Simulation summary

[LDA (VWN)] La3CdO4 (Pm-3m): density of states within about 0.4 eV of the Fermi level = 0.372 states/eV per atom
[DFT-r2SCAN] WAs (Cmcm), under biaxial strain of +3% in the (001) plane: density of states within about 0.4 eV of the Fermi level = 0.537 states/eV per atom, energy relative to the unstrained cell = 23.66 meV/atom, mean in-plane stress, positive in tension = 6.555 GPa
[r²SCAN+rVV10] Pd9HfPb2 (P-3m1): density of states within about 0.4 eV of the Fermi level = 0.220 states/eV per atom
[DFT-r2SCAN] CaMgAg3AuIn2 (Cm): density of states within about 0.4 eV of the Fermi level = 0.306 states/eV per atom
[r²SCAN+SOC] Ti8MnWCo2 (C2/m), +4.5% shear deformation between [100] and [010]: density of states within about 0.4 eV of the Fermi level = 1.206 states/eV per atom
[DFT (LDA)] SrIr2In9 (P6/mmm), -1.2% biaxial strain in the (11-20) plane: density of states within about 0.4 eV of the Fermi level = 0.324 states/eV per atom
[v2-sregTM] Pt5S3Se6Te (P3m1), +2.25% biaxial strain in the (0001) plane, other dimensions held: density of states within about 0.4 eV of the Fermi level = 0.266 states/eV per atom
[DFT-PBEsol] W3Si5C8 (P3m1): density of states within about 0.4 eV of the Fermi level = 0.378 states/eV per atom
[DFT-HSE06] Ti3ZrBi2P2 (P-6m2): density of states within about 0.4 eV of the Fermi level = 0.352 states/eV per atom
[DFT-PBEsol] NiSc2S4 (Fd-3m) (remark: not the ground state): density of states within about 0.4 eV of the Fermi level = 0.621 states/eV per atom, spin polarisation near the Fermi level = -55.89 %, largest spin moment on one atom = 1.000 μB
[BEEF-vdW] Ti6Co5Cu (Immm): density of states within about 0.4 eV of the Fermi level = 1.072 states/eV per atom, spin polarisation near the Fermi level = 20.47 %, largest spin moment on one atom = 0.866 μB
[DFT-r2SCAN] Ni5Ag3In4 (P3m1): density of states within about 0.4 eV of the Fermi level = 0.582 states/eV per atom
[MS0] Zr3NbAl2C2 (P-6m2): density of states within about 0.4 eV of the Fermi level = 0.367 states/eV per atom
[DFT-HSE06] Nb2Ni (Fmmm), Fmmm configuration: density of states within about 0.4 eV of the Fermi level = 0.650 states/eV per atom
[rVV10] AlGa3Sn4Se4 (Pm), in the unit cell of AlGa3Sn4Te4: density of states within about 0.4 eV of the Fermi level = 0.240 states/eV per atom
[DFT-PBEsol] PuCd3 (Pm-3m) (remark: not the ground state): density of states within about 0.4 eV of the Fermi level = 2.686 states/eV per atom, largest spin moment on one atom = 5.322 μB